Calculated properties

| formula | symmetry | case | functional | relative change in the (0001) interplanar spacing [%] |
|---|---|---|---|---|
| CrFeNi2P2 | #189 | biaxial ε∥ = -1.5%, (0001) plane | GGA-PBE | 1.391 |